DFT results

Calculations on an O vacancy near the interface of SiO2 on Si(001) under 1.5% biaxial tension (0.3 Å into the Si from interface 1, at a site bonded to 2 Si) with TASK (remark: one site in one model; shallow levels aren't counted) yield a stable charge across the gap of Si of 0.00 e.